{"formula": "bare Rh(111)", "case": "C atom (bonded to 3 H and C) of intact adsorbed HNEtMe, coverage 1.01 per nm²", "xc": "r²SCAN on r²SCAN+rVV10 geometries", "C Bader charge (ground state) [e]": 0.02, "Bader charge on C in the core-hole state, including the charge of the hole [e]": -1.12, "screening electrons gained by the adsorbate with the core hole (Bader count, which overstates charge transfer)": 0.36}
{"formula": "4H-SiC", "sg": "P6₃mc", "case": "(Be_Si–Oᵢ) defect complex, polytype 4H, defect charge -2, Si position with 4-fold C coordination at 1.89-1.90 Å", "xc": "r2SCAN", "avg. Bader charge (2 C sites, 3.2 Å from defect center) [e]": -2.71, "Bader charge on a single Si atom at 3.3 Å from the defect centre [e]": 2.77, "avg. Bader charge (2 Si sites, 3.5 Å from defect center) [e]": 2.74}
{"formula": "adsorbate-free Ta (110) facet", "case": "C atom (in C14H17Ru; bonded to H and 2 C, and to 2 Ta of the surface) of reacted Ru(EtCp)2 (split into C14H17Ru (on Ta) and H (on Ta)), adsorbed at a surface density of 0.81 × 10¹⁴ per cm²", "xc": "r²SCAN on r²SCAN+rVV10 geometries", "remark": "other products may be lower", "C Bader charge (ground state) [e]": -0.39, "Bader charge on C in the core-hole state, including the charge of the hole [e]": -1.32, "screening electrons gained by the adsorbate with the core hole (Bader count, which overstates charge transfer)": 0.82}
{"formula": "hydroxylated α-quartz SiO₂(0001) (9.7 geminal OH/nm²)", "case": "C atom (in C4H12N, which has no bond to the surface; bonded to 3 H and C; one of 2 alike) of reacted HNEt2 (turned into C4H12N (with H from the slab, with no bond to the surface)), adsorbed at a surface density of 0.70 × 10¹⁴ per cm²", "xc": "r²SCAN on r²SCAN+rVV10 geometries", "remark": "other products may be lower", "C Bader charge (ground state) [e]": 0.00, "Bader charge on C in the core-hole state, including the charge of the hole [e]": -1.13, "screening electrons gained by the adsorbate with the core hole (Bader count, which overstates charge transfer)": 0.07}
{"formula": "bare Mo(110)", "case": "C atom (bonded to 3 H and C; C-C 1.51 Å; one of 3 alike) of intact adsorbed Hf(OEt)4, coverage 0.65 per nm²", "xc": "r²SCAN on r²SCAN+rVV10 geometries", "C Bader charge (ground state) [e]": 0.01, "spread of the C 1s initial-state shifts across like atoms (highest minus lowest) [eV]": 0.22}
{"formula": "O(2×2)/Ru(0001) surface with hcp-site O at 1/4 ML coverage", "case": "C atom (bonded to 3 H and N) of intact adsorbed HNEtMe, adsorbed at a surface density of 0.99 × 10¹⁴ per cm²", "xc": "r²SCAN on r²SCAN+rVV10 geometries", "C Bader charge (ground state) [e]": 0.27, "Bader charge on C in the core-hole state, including the charge of the hole [e]": -0.82, "screening electrons gained by the adsorbate with the core hole (Bader count, which overstates charge transfer)": 0.32}
{"formula": "fluorinated bixbyite Y2O3(111), with 3.1 bridging F per nm²", "case": "C atom (in C5H7O2; bonded to 3 H and C; one of 2 alike) of reacted acetylacetone (enol) (split into C5H7O2 (on Y) and H (on O)), coverage 0.52 per nm²", "xc": "r²SCAN on r²SCAN+rVV10 geometries", "remark": "other products may be lower", "C Bader charge (ground state) [e]": -0.04, "Bader charge on C in the core-hole state, including the charge of the hole [e]": -1.12, "screening electrons gained by the adsorbate with the core hole (Bader count, which overstates charge transfer)": 0.10, "spread of the C 1s initial-state shifts across like atoms (highest minus lowest) [eV]": 0.24}
{"formula": "hydroxylated monoclinic ZrO₂ (001) facet with 7.5 μ-OH groups per nm²", "case": "C atom (in C6H16HfN2; bonded to 2 H, N and C; one of 2 alike) of the adsorbed product of the step O-H* + O-Hf(NEtMe)3* → (O)2Hf(NEtMe)2* + HNEtMe (earlier: Hf(NEtMe)4 binds at O-H and loses NEtMe as HNEtMe), adsorbed at a surface density of 0.93 × 10¹⁴ per cm²", "xc": "r²SCAN on r²SCAN+rVV10 geometries", "remark": "the product may have lower forms", "C Bader charge (ground state) [e]": 0.34, "Bader charge on C in the core-hole state, including the charge of the hole [e]": -0.77, "screening electrons gained by the adsorbate with the core hole (Bader count, which overstates charge transfer)": 0.17, "spread of the C 1s initial-state shifts across like atoms (highest minus lowest) [eV]": 0.13}
{"formula": "hydroxylated wurtzite ZnO(0001), with 5.6 bridging OH per nm²", "case": "C atom (in C3H9Sn; bonded to 3 H and Sn; one of 3 alike) of the adsorbed product of the step O-H* + SnMe4 → O-SnMe3* + CH4, coverage 0.92 per nm²", "xc": "r²SCAN on r²SCAN+rVV10 geometries", "remark": "the slab has an unscreened polarization field; the product may have lower forms", "C Bader charge (ground state) [e]": -0.42, "Bader charge on C in the core-hole state, including the charge of the hole [e]": -1.21, "screening electrons gained by the adsorbate with the core hole (Bader count, which overstates charge transfer)": 0.16, "spread of the C 1s initial-state shifts across like atoms (highest minus lowest) [eV]": 0.05}
{"formula": "bare C54-TiSi2(001)", "case": "C atom (bonded to 3 H and N; one of 8 alike) of intact adsorbed Ta(NMe2)5, coverage 0.64 per nm²", "xc": "r²SCAN on r²SCAN+rVV10 geometries", "remark": "the thin slab distorts; the surface is metastable, as it has a lower form; at best metastable, as a reacted form is lower", "C Bader charge (ground state) [e]": 0.38, "spread of the C 1s initial-state shifts across like atoms (highest minus lowest) [eV]": 0.41}
{"formula": "Si(111) slab with every first-layer Si terminated by a single CH₃", "case": "C atom (in CF2; bonded to 2 F, and to C and Si of the surface) of reacted CF2 (turned into C2H3F2 (with CH3 from the slab, on Si)), adsorbed at a surface density of 0.87 × 10¹⁴ per cm²", "xc": "r²SCAN on r²SCAN+rVV10 geometries", "remark": "other products may be lower", "C Bader charge (ground state) [e]": 0.51, "Bader charge on C in the core-hole state, including the charge of the hole [e]": -0.05, "screening electrons gained by the adsorbate with the core hole (Bader count, which overstates charge transfer)": 0.83}
{"formula": "hydroxylated monoclinic HfO₂ (-111) facet with 2.3 terminal OH and 2.3 μ-OH groups per nm²", "case": "C atom (in C3H7AlO; bonded to H, O and 2 C) of the adsorbed product of the step O-H* + O-AlMe(OiPr)* → (O)2Al(OiPr)* + CH4 (earlier: AlMe2(OiPr) monomer binds at O-H and loses Me as CH4), adsorbed at a surface density of 0.76 × 10¹⁴ per cm²", "xc": "r²SCAN on r²SCAN+rVV10 geometries", "remark": "the product may have lower forms", "C Bader charge (ground state) [e]": 0.56, "Bader charge on C in the core-hole state, including the charge of the hole [e]": -0.55, "screening electrons gained by the adsorbate with the core hole (Bader count, which overstates charge transfer)": 0.14}
{"formula": "amorphous Ta2O5 with 4.7 OH per nm²", "case": "C atom (bonded to 3 H and C) of intact adsorbed acetic acid, coverage 0.79 per nm²", "xc": "r²SCAN on r²SCAN+rVV10 geometries", "remark": "one small patch, and a learned potential made the glass; the surface is metastable, as it has a lower form; at best metastable, as a reacted form is lower", "C Bader charge (ground state) [e]": -0.04, "Bader charge on C in the core-hole state, including the charge of the hole [e]": -1.12, "screening electrons gained by the adsorbate with the core hole (Bader count, which overstates charge transfer)": 0.11}
{"formula": "bare Cu(111)", "case": "C atom (bonded to 3 H and C; one of 2 alike) of intact adsorbed 3-hexyne, coverage 0.67 per nm²", "xc": "r²SCAN on r²SCAN+rVV10 geometries", "C Bader charge (ground state) [e]": -0.03, "Bader charge on C in the core-hole state, including the charge of the hole [e]": -1.10, "screening electrons gained by the adsorbate with the core hole (Bader count, which overstates charge transfer)": 0.45}
{"formula": "hydroxylated α-Al₂O₃(0001) (15.3 bridging OH/nm²)", "case": "C atom (in a molecule with no bond to the surface; bonded to 2 O and C) of intact adsorbed tBuCOOH, adsorbed at a surface density of 0.73 × 10¹⁴ per cm²", "xc": "r²SCAN on r²SCAN+rVV10 geometries", "C Bader charge (ground state) [e]": 1.61}
{"formula": "TiN(111) with NH adsorbed at 100% of the lattice positions that the next N atoms would occupy", "case": "C atom (in C6H18N3Ti; bonded to 3 H and N; one of 2 alike) of the adsorbed product of the step N-Ti(NEtMe)3* + NH3 → N-Ti(NH2)(NEtMe)2* + HNEtMe (earlier: Ti(NEtMe)4 binds at N-H and loses NEtMe as HNEtMe), adsorbed at a surface density of 1.08 × 10¹⁴ per cm²", "xc": "r²SCAN on r²SCAN+rVV10 geometries", "remark": "an idealized termination; the product may have lower forms; the hole is probably overscreened in this small cell", "Bader charge on C in the core-hole state, including the charge of the hole [e]": -0.76, "screening electrons gained by the adsorbate with the core hole (Bader count, which overstates charge transfer)": 0.46}
{"formula": "pristine (0001) facet of β-phase Si₃N₄", "case": "C atom (in C2H5; bonded to 3 H and C; one of 3 alike) of reacted AlEt3 (split into Al (on N) and 3 × C2H5 (on Si)), adsorbed at a surface density of 0.67 × 10¹⁴ per cm²", "xc": "r²SCAN on r²SCAN+rVV10 geometries", "remark": "the surface is metastable, as it has a lower form; other products may be lower", "C Bader charge (ground state) [e]": 0.03, "Bader charge on C in the core-hole state, including the charge of the hole [e]": -1.09, "screening electrons gained by the adsorbate with the core hole (Bader count, which overstates charge transfer)": 0.16, "spread of the C 1s initial-state shifts across like atoms (highest minus lowest) [eV]": 0.35}
{"formula": "adsorbate-free Ir (111) facet", "case": "C atom (in C11H10Co2O5; bonded to O and Co; one of 3 alike) of the adsorbed product of the step CCTBA → CO* + C11H10Co2O5* (CCTBA dissociates at its Co-C bond), adsorbed at a surface density of 0.98 × 10¹⁴ per cm²", "xc": "r²SCAN on r²SCAN+rVV10 geometries", "remark": "the product may have lower forms", "C Bader charge (ground state) [e]": 1.03, "spread of the C 1s initial-state shifts across like atoms (highest minus lowest) [eV]": 0.24}
{"formula": "adsorbate-free Al (111) facet", "case": "C atom (bonded to 3 H and N; one of 6 alike) of intact adsorbed HfCp(NMe2)3, adsorbed at a surface density of 0.91 × 10¹⁴ per cm²", "xc": "r²SCAN on r²SCAN+rVV10 geometries", "remark": "the hole is probably overscreened in this small cell; a charge-transfer final state, so the main line may lie higher", "Bader charge on C in the core-hole state, including the charge of the hole [e]": -0.83, "screening electrons gained by the adsorbate with the core hole (Bader count, which overstates charge transfer)": 0.78}
{"formula": "bare bixbyite In2O3(111)", "case": "C atom (bonded to H, N and C; one of 2 alike) of intact adsorbed pyridine, coverage 0.56 per nm²", "xc": "r²SCAN on r²SCAN+rVV10 geometries", "remark": "less sure, as electrons probably drifted into a level that the hole pulls down", "Bader charge on C in the core-hole state, including the charge of the hole [e]": -0.72, "screening electrons gained by the adsorbate with the core hole (Bader count, which overstates charge transfer)": 0.21}
{"formula": "clean AlN(10-10)", "case": "C atom (in C12H10Co2O6; bonded to O and Co, and to N of the surface; one of 2 alike) of reacted dicobalt hexacarbonyl tert-butylacetylene (rearranged), adsorbed at a surface density of 0.59 × 10¹⁴ per cm²", "xc": "r²SCAN on r²SCAN+rVV10 geometries", "remark": "other products may be lower", "C Bader charge (ground state) [e]": 1.12, "spread of the C 1s initial-state shifts across like atoms (highest minus lowest) [eV]": 0.34}
{"formula": "hydroxylated hexagonal La2O3(0001), with 10.0 OH per nm²", "case": "C atom (in C6H17N2OZr; bonded to 3 H and N; one of 2 alike) of the adsorbed product of the step O-Zr(NEtMe)3* + H2O → O-Zr(NEtMe)2(OH)* + HNEtMe (earlier: Zr(NEtMe)4 binds at O-H and loses NEtMe as HNEtMe), coverage 0.83 per nm²", "xc": "r²SCAN on r²SCAN+rVV10 geometries", "remark": "one of several forms of this termination; the surface is metastable, as it has a lower form; the product may have lower forms; a little less sure, as it converged slowly", "Bader charge on C in the core-hole state, including the charge of the hole [e]": -0.74, "screening electrons gained by the adsorbate with the core hole (Bader count, which overstates charge transfer)": 0.16}
{"formula": "a-InGaZnO₄ (6.9 OH/nm²)", "case": "C atom (in C2H7NSi; bonded to 3 H and N; one of 2 alike) of the adsorbed product of the step O-H* + O-SiH(NMe2)2* → (O)2SiH(NMe2)* + HNMe2 (earlier: SiH(NMe2)3 binds at O-H and loses NMe2 as HNMe2), adsorbed at a surface density of 0.86 × 10¹⁴ per cm²", "xc": "r²SCAN on r²SCAN+rVV10 geometries", "remark": "one small patch, and a learned potential made the glass; the surface is metastable, as it has a lower form; the product may have lower forms", "C Bader charge (ground state) [e]": 0.33, "Bader charge on C in the core-hole state, including the charge of the hole [e]": -0.76, "screening electrons gained by the adsorbate with the core hole (Bader count, which overstates charge transfer)": 0.12, "spread of the C 1s initial-state shifts across like atoms (highest minus lowest) [eV]": 0.13}
{"formula": "adsorbate-free Pd (111) facet", "case": "C atom (in C3H9Si; bonded to 3 H and Si; one of 3 alike) of reacted SiHMe3 (split into C3H9Si (on Pd) and H (on Pd)), adsorbed at a surface density of 0.95 × 10¹⁴ per cm²", "xc": "r²SCAN on r²SCAN+rVV10 geometries", "remark": "other products may be lower", "C Bader charge (ground state) [e]": -0.78, "Bader charge on C in the core-hole state, including the charge of the hole [e]": -1.41, "screening electrons gained by the adsorbate with the core hole (Bader count, which overstates charge transfer)": 0.46}